InGaZnO4 (space group P2/m), Si on Ga's site next to interstitial O, Ga and Zn ordered in rows, charge -1, on the O site with 2 Ga at 1.89 to 1.90 Å and 2 Zn at 1.99 to 2.34 Å, atom: O with 1 Si at 1.70 Å, 1 Ga at 1.84 Å and 1 Zn at 2.03 Å, part of the defect
functional: HSE06 ΔSCF on r²SCAN geometries
remark: such values missed their lab check
O 1s core-level binding energy shift relative to the average over O sites in the perfect crystal: -1.15 eV

the reaction CH3NHC* → CH3NC* + H* on Ni(111)
functional: rev-vdW-DF2
remark: not checked against measurements
ΔE of reaction with adsorbates at infinite separation: 0.06 eV

unsupported 5-cation-layer Hf0.5Zr0.5O2 (101) slab cleaved from the tetragonal P42/nmc phase, clean film at a biaxial strain of +1.5%, Hf planes alternating with Zr planes, indexed to a 3.6 × 3.6 × 5.2 Å bulk cell
functional: PBEsol on r²SCAN+rVV10 geometries
remark: not checked against measurements
ΔE_bulk of the parent crystal at the same strain vs. the strain-free m-phase (P21/c): 118.3 meV per cation

elementary step HCN* → CH* + N* on CH-precovered Ru(0001) (9.8 CH/nm²), surface cell area 1.02 nm²
functional: r²SCAN+rVV10//rev-vdW-DF2
remark: not checked against measurements
ΔE of reaction with adsorbates at infinite separation: -0.68 eV

interstitial H near the interface of amorphous HfO2 on monolayer WS2, 0.4 Å into the monolayer WS2 from interface 2, bonded to 1 O at charge +1, bonded to 1 Hf at charge -1
functional: r²SCAN+rVV10
remark: one site in one model; a metastable level in HSE06; the same calculation in HSE06 missed its lab check
(0/-1) charge transition level above the VBM of monolayer WS2: 0.62 eV

gas-phase transition state [Al(CH3)3···Si(OH)(OSiH3)3]‡ leading to Al(OSi(OSiH3)3)(CH3)2 + CH4, singlet path; second reactant: a molecular model of a lone silanol; surface modeled: silica
functional: ωB97X-D3(BJ)
r(H–C) for the bond being formed: 1.55 Å
BO_Mayer(H–C) of the forming bond: 0.35

elementary step CCHCH2CCCH2CHC* + O* → CCHCH2CCCHCHC* + OH* on Ir(211)
functional: optB88-vdW//rev-vdW-DF2
remark: not checked against measurements
ΔE of reaction with adsorbates at infinite separation: -0.36 eV

gas-phase reaction SnMe3(dmae) → SnMe3 + dmae, dmae: 2-dimethylaminoethoxo
functional: PBE0-D3(BJ)
remark: not checked against measurements
BDE_298: 324.1 kJ mol⁻¹
reaction entropy ΔSr (298 K, 1 bar): 200 J/(mol K)

a free-standing (101) film of 5 cation layers cut from polar orthorhombic (Pmn21) HfO2, indexed on a 3.4 × 5.1 × 3.8 Å cell, bare, faces named by its polarization as cut
functional: HSE06 on r²SCAN+rVV10 geometries
remark: not checked against measurements
parent-crystal ΔE vs. bulk monoclinic (P21/c): 135.6 meV per cation

gas-phase ion-pair dissociation e⁻ + SnClI2 → SnClI⁺ + I⁻ + e⁻
functional: PBE0-D3(BJ)//ωB97X-D3(BJ)
remark: not checked against measurements
thermochemical threshold at 0 K: 7.19 eV

aqueous-phase Ge–Ge cleavage reaction of GeH2(GeH3)-GeH3 (a cluster model for Ge) with HCl, 1 M pre-complexed etchant, +3 explicit H2O, direct reaction, no adduct formed
functional: ωB97M-V/C-PCM//B3LYP-D4
remark: this method missed its lab check; the change with temperature is unreliable; ωB97M-V's barriers for Ge and SiGe are far above those from measured etch rates
per-bond log10 TST rate (rate in s⁻¹) for 1 M preassociated etchant at T = 80 °C: -10.9

an N dangling bond (backed by two Si) near the interface of SiO2 on Si3N4, 4.4 Å into the amorphous Si3N4 from interface 1
functional: HISS
remark: one site in one model; shallow levels aren't counted
stable charge state at the a-Si3N4 VBM: 1 e
defect charge state with the Fermi level at the conduction band edge of amorphous Si3N4: -1 e